DFT results

Calculations on Al4C2SSe in I-4 with HSE06 hybrid DFT yield a calculated direct band gap of 2.301 eV.
With HSE06 hybrid DFT, we obtain for Ta4Ti in R-3m (biaxial ε∥ = -1.2%, (0001) plane) (remark: without LO-TO splitting) a top zone-centre optical mode of 184 cm-1.
With HSE12s, we obtain for InLiCs2Cl6 in Fm-3m (P = 1 GPa) a calculated VBM–CBM gap of 4.59 eV.
Calculations on Li4NCl in R-3m (biaxial ε∥ = -1%, (0001) plane) with rev-vdW-DF2 yield an atomic volume of 12.7 Å³/atom.
With r2SCAN meta-GGA, we obtain for CdGaZn2Li in I-4m2 a formation energy of 0.02 eV atom⁻¹.
With r2SCAN meta-GGA, we obtain for InAg2BSe4 in I-4 an electron effective mass of 0.11 m_e.
With OFR2, we obtain for AuNbTiZr in Cmm2 a density of states within about 0.4 eV of the Fermi energy of 1.068 states/eV per atom.
With SevenNet-0 (machine-learned potential), we obtain for Sr3BaCl4F4 in I4mm a Hill shear modulus of 13.10 GPa, an E_VRH of 35.88 GPa, a c11 of 89.26 GPa, a c12 of 25.96 GPa, a c13 of 25.22 GPa and a c33 of 82.49 GPa.
With r2SCAN meta-GGA, we obtain for Tl4LiBr3I2 in C2/m (remark: doubtful) an electron effective mass of 0.47 m_e.
Calculations on Ti2B in R-3m with HSE06 hybrid DFT yield a formation energy of -0.34 eV atom⁻¹.
Calculations on Al5Cu in P-3m1 with DFT (PBEsol) yield a density of states within about 0.2 eV of the Fermi energy of 0.417 states/eV per atom.
With r2SCAN meta-GGA, we obtain for NiPdCaP2 in I-4m2 (uniaxially strained by +3.6% along [001], zero transverse strain) an avg. NN distance rNN of 2.494 Å, a minimum first-shell coordination distance d_min of P of 2.295 Å and a maximum first-shell P–neighbour separation r_max of 2.407 Å.